compound, symmetry, method, result, measured
orthorhombic strontium zirconium trioxide, "Pnma, No. 62", r2SCAN+rVV10, density 5.47 g/cm³; energy above competing phases -41 meV/atom; cohesive energy 6.95 eV/atom, density 5.45 g/cm³
NaSc(SO4)2, C2/m, r2SCAN, density 2.75 g/cm³; energy above competing phases 1 meV/atom; cohesive energy 4.98 eV/atom, -
Sn2SiSF6, P1, r2SCAN+rVV10, density 4.16 g/cm³; cohesive energy 4.49 eV/atom, -
tetragonal lead monosulfide (PbS), "P4/m, No. 83", r2SCAN, density 6.79 g/cm³; cohesive energy 3.48 eV/atom, "PbS (Fm-3m): density 7.596 g/cm³ (300 K), cohesive energy 570 kJ/mol (heats of formation)"